amorphous In-Zn-O with In:Zn = 1:5, O atom (bonded to 2 In and 1 Zn; 3.48 Å from the defect) at interstitial H (charge +1; as a hydroxyl; nearest metals Zn at 2.3 Å, Zn at 2.4 Å, In at 2.5 Å, In at 2.7 Å and Zn at 2.9 Å) | LAK on r²SCAN geometries (remark: such values missed their lab check; a learned potential made the glass) | ¹⁷O NMR quadrupolar coupling parameter C_Q 4.35 MHz